HSE06 hybrid DFT gives Li2GaScO4 (P2/m) a compression modulus of 127 GPa.
r2SCAN meta-GGA predicts that Rh2Ni2Mg3In (Fmmm) has a lowest ω_opt(Γ) (< 0 if imaginary) of 75.92 cm^-1.
MACE-MPA-0 (machine-learned potential) gives Mg2SrS3 (P-3m1) a compression modulus of 63 GPa.
DFT (PBEsol) predicts that ScHf2N (Cmmm) has a N(E) within ~0.2 eV of E_F of 0.684 states/eV per atom, a Fermi-surface average of v_F of 3.657 10⁵ m/s, a Hill shear modulus of 53.30 GPa, a modulus of elasticity (Hill average) of 139.7 GPa, an orientationally averaged unscreened plasma frequency of 4.174 eV and an orientation-averaged ρλ product of 11.99 10⁻¹⁶ Ω m².